1. ZnMgSiO$_4$ (Cmc2$_1$): OFR2 (remark: doubtful: the cell and its end members may not have kept one structure) formation energy referenced to the Cmc21 phases of Mg$_2$SiO$_4$ and Zn$_2$SiO$_4$ 0.914 meV/atom
2. MgZn3Si2O8 (Cm): PBEsol (remark: doubtful: the cell and its end members may not have kept one structure) formation energy referenced to the Cmc21 phases of Mg$_2$SiO$_4$ and Zn$_2$SiO$_4$ 2.343 meV/atom